Computed values

MoF6 on hydroxyl-covered monoclinic HfO2 (-111) with μ1-OH, bridging OH and H2O densities of 2.3, 2.3 and 2.3 nm⁻², respectively (molecularly adsorbed at 0.76 per nm²) was studied in RPA+rSE@PBEsol//r2SCAN+rVV10 (remark: not checked against measurements; a bond of the surface opens), where its E_ads (negative for stable adsorption) equals -2.31 eV.
ZnMe2 adsorbed on amorphous InGaZnO4 with 6.9 OH per nm² (molecularly adsorbed at 0.86 per nm²) was studied in HSE06-D3//r2SCAN+rVV10 (remark: not checked against measurements; one small patch, and a learned potential made the glass; the surface is metastable, as it has a lower form), where its E_ads (negative for stable adsorption) equals -0.98 eV.
Within r2SCAN+rVV10, Hf(NEt2)4 adsorbed on Si(100)-(2×1), with one OH and one H on each dimer, and every OH on the same side of the row (molecularly adsorbed at 0.42 per nm²) (remark: not checked against measurements; at best metastable, as a reacted form is lower in r2SCAN+rVV10) is found to have an E_ads (negative for stable adsorption) of -1.06 eV.
Within RPBE-D3//r2SCAN+rVV10, W(NtBu)2(NMe2)2 adsorbed on α-cristobalite SiO2(101) with 4.9 single silanols per nm² (molecularly adsorbed at 0.61 per nm²) (remark: the same calculation in r2SCAN+rVV10 missed its lab check) is found to have an E_ads (negative for stable adsorption) of -1.02 eV.
Within r2SCAN+rVV10, WF6 adsorbate on a clean NiSi(010) substrate, space group Pnma (No. 62, standard setting), b shortest (molecularly adsorbed at 0.89 per nm²) (remark: not checked against measurements; partly dissociated, with a bond stretched by over 18%; the thin slab distorts; the surface is metastable, as it has a lower form; at best metastable, as a reacted form is lower in r2SCAN+rVV10) is found to have an E_ads (negative for stable adsorption) of -1.29 eV.
HCOOH adsorbed on bare θ-TaN(0001), ending in Ta (coverage 1.12 per nm², intact) was studied in rev-vdW-DF2 (remark: the same calculation in r2SCAN+rVV10 missed its lab check; the surface is metastable, as it has a lower form; at best metastable, as a reacted form is lower in r2SCAN+rVV10), where its E_ads (negative for stable adsorption) equals -2.36 eV.
CH3NCH2 on Al/Rh-terminated RhAl(110) was studied in r2SCAN+rVV10//rev-vdW-DF2 (remark: the same calculation in rev-vdW-DF2 missed its lab check), where its adsorption energy (negative values indicate binding) equals -1.48 eV and its E_f [CH4(g)/NH3(g)/H2(g) reference] equals 2.01 eV.
Within HSE06-D3//r2SCAN+rVV10, AlCl3 on the α-Al2O3(0001) facet, hydroxylated with 5.1 terminal and 5.1 bridging OH per nm² (molecularly adsorbed at 0.73 per nm²) (remark: not checked against measurements; counts from the monomer, though the vapour can be largely dimers; a bond of the surface opens) is found to have an E_ads (negative for stable adsorption) of -2.78 eV.
RuH2(PF3)4 adsorption on Ru/Si-terminated CsCl-type RuSi(110) was studied in rev-vdW-DF2 (remark: this method missed its lab check), where its adsorption energy (negative values indicate binding) equals -0.84 eV and its ΔE_form (ref. Ru(s), HF(g), PH3(g), H2(g)) equals -8.57 eV.
Hf(NMe2)4 adsorbed on amorphous Si2N2O with 1.7 NH2, 3.4 OH and 3.4 NH per nm² (molecularly adsorbed at 0.85 per nm²) was studied in ωB97M-V//r2SCAN+rVV10 (remark: not checked against measurements; one small patch, and a learned potential made the glass; the surface is metastable, as it has a lower form), where its E_ads (negative for stable adsorption) equals -1.36 eV.
Within RPBE-D3//r2SCAN+rVV10, GeH4 adsorbed on bare anatase TiO2(101) (coverage 0.86 per nm², intact) (remark: not checked against measurements) is found to have an E_ads (negative for stable adsorption) of -0.36 eV.
Within optB88-vdW//rev-vdW-DF2, SiClI3* on Si-terminated IrSi(011) (setting with b < a < c) (remark: the same calculation in rev-vdW-DF2 missed its lab check; some starts fell apart, so it may be short-lived) is found to have an adsorption energy (negative values indicate binding) of -0.97 eV and a formation energy referenced to gas-phase HCl, SiH4, HI and H2 of -3.80 eV.
pyridine adsorbed on fluorinated β-Ga2O3(010), with 2.9 terminal F and 8.7 bridging F per nm² (molecularly adsorbed at 0.73 per nm²) was studied in RPBE-D3//r2SCAN+rVV10 (remark: not checked against measurements; the surface is metastable, as it has a lower form), where its E_ads (negative for stable adsorption) equals -1.74 eV.
MoF5 on the Si-terminated (110) surface of Mo3Si was studied in RPBE//rev-vdW-DF2 (remark: the same calculation in rev-vdW-DF2 missed its lab check; some starts fell apart, so it may be short-lived), where its adsorption energy (negative values indicate binding) equals -1.48 eV and its formation energy E_f with respect to solid molybdenum and gaseous HF and H2 equals -2.15 eV.
Si3H8* on Si-terminated PtSi(011) (setting with b < a < c) was studied in r2SCAN+rVV10//rev-vdW-DF2 (remark: the same calculation in rev-vdW-DF2 missed its lab check), where its adsorption energy (negative values indicate binding) equals -0.51 eV and its ΔE_form (ref. SiH4(g) and H2(g)) equals -0.33 eV.
MoO2(acac)2 adsorbed on Mo(110) precovered with 24.0 B per nm² (1.75 nm² cell, acac: acetylacetonate) was studied in RPBE//rev-vdW-DF2 (remark: the same calculation in rev-vdW-DF2 missed its lab check on clean surfaces; a ligand has nearly left the adsorbed molecule; the search may have missed a lower arrangement of the layer), where its adsorption energy (negative values indicate binding) equals -1.21 eV.
HfCl4 on fluorinated bixbyite Y2O3(111) (3.1 bridging F/nm²) (molecularly adsorbed at 0.52 per nm²) was studied in RPBE-D3//r2SCAN+rVV10 (remark: not checked against measurements; partly dissociated, with a bond stretched by over 18%), where its E_ads (negative for stable adsorption) equals -2.17 eV.
AlMe2Cl adsorbed on diamond(111), with one H on each top C atom (molecularly adsorbed at 1.14 per nm²) was studied in CCSD(T)-corrected RPA+rSE//r2SCAN+rVV10 (remark: not checked against measurements; the cluster correction is less sure than usual; counts from the monomer, though the vapour can be largely dimers), where its E_ads (negative for stable adsorption) equals -0.37 eV.
F-adsorbed freestanding monolayer MoS2 (adsorbate loading of 0.72 per nm²) was studied in ωB97M-V//r2SCAN+rVV10 (remark: not checked against measurements), where its E_ads (negative for stable adsorption) equals -1.00 eV and its ΔE_ads relative to ½ F2(g) equals -0.18 eV.
Within optB88-vdW//rev-vdW-DF2, Si3H8 adsorbate on the silicon-terminated (111) face of TiSi2 in the C54 structure (remark: the same calculation in rev-vdW-DF2 missed its lab check; some starts fell apart, so it may be short-lived) is found to have an adsorption energy (negative values indicate binding) of -0.70 eV and a ΔE_form (ref. SiH4(g) and H2(g)) of -0.51 eV.
EtOH adsorbed on Ge(100)-(2×1), with one Cl on each dimer atom (molecularly adsorbed at 0.78 per nm²) was studied in HSE06-D3//r2SCAN+rVV10 (remark: not checked against measurements), where its E_ads (negative for stable adsorption) equals -0.35 eV.
Al(CH3CH(CH2)CH3)2Cl adsorbed on Al-terminated γ-TiAl(110) was studied in optB88-vdW//rev-vdW-DF2 (remark: the same calculation in rev-vdW-DF2 missed its lab check; some starts fell apart, so it may be short-lived), where its adsorption energy (negative values indicate binding) equals -1.57 eV and its ΔE_form (ref. Al(s), CH4(g), HCl(g), H2(g)) equals 2.20 eV.
BMe3 adsorbed on bare CoSi2(111), ending in a Si-Co-Si trilayer (molecularly adsorbed at 0.91 per nm²) was studied in r2SCAN+rVV10 (remark: not checked against measurements), where its E_ads (negative for stable adsorption) equals -0.39 eV.
Within RPBE//rev-vdW-DF2, atomic I adsorbed on Ru(0001) (remark: the same calculation in rev-vdW-DF2 missed its lab check) is found to have an adsorption energy (negative values indicate binding) of -2.98 eV and a ΔE_form (ref. HI(g) and H2(g)) of -1.94 eV.